{"formula": "Si dangling-bond defect of the Si_2O≡Si type near the interface of HfO2 on Si(001)", "case": "0.4 Å into the Si from interface 1, the upper (001) face of Si against HfO2, total charge 0, reaction: Si• + HCl → Si-Cl + H", "xc": "HISS", "remark": "one path at one site in one model; the released atom ends up bonded, not free; an end point may not be fully relaxed; more than one step, with one saddle converged; r2SCAN's zero-point terms may not suit the hybrids; not checked against measurements", "ETS − E(DB⁰) − E(HCl, gas) [eV]": 1.34}